Computed values

compound & case & functional & remark & desorption energy of the gaseous product [eV] \\
\hline
hydroxylated monoclinic HfO2(-111), with 2.3 terminal OH and 2.3 bridging OH per nm² & reaction O-H* + Hf(NEtMe)4 → O-Hf(NEtMe)3* + HNEtMe (first ligand exchange), 1.31 nm² cell & HSE06-D3(BJ)//r²SCAN+rVV10 & not checked against measurements; includes a rearrangement after desorption & -0.12 \\